intermetallic CdY2Cu2 in P4/mbm, No. 127 (at the lattice parameters of MgY2Cu2) was studied in r²SCAN-L, where its electronic density of states near the Fermi level (within about 0.2 eV) equals 0.948 states/eV per atom.

Within BEEF-vdW, intermetallic Pd2Cd in C2/m, No. 12 is found to have an electronic density of states near the Fermi level (within about 0.2 eV) of 0.388 states/eV per atom.